DFT results

Q: What does r²SCAN+rVV10 give for tricarbonyl(1,3-cyclohexadiene)ruthenium adsorbed on bare Mo(110) (coverage 0.89 per nm², intact)?
A: The shortest bond from adsorbate Ru to surface Mo is 2.74 Å, the shortest bond from adsorbate C to surface Mo is 2.17 Å, the shortest bond from adsorbate O to surface Mo is 2.15 Å, the largest C-O bond length change, adsorbed minus free molecule is 0.193 Å, the largest Ru-C bond length change, adsorbed minus free molecule is 0.114 Å and the maximum change in C–C bond length upon adsorption is -0.015 Å.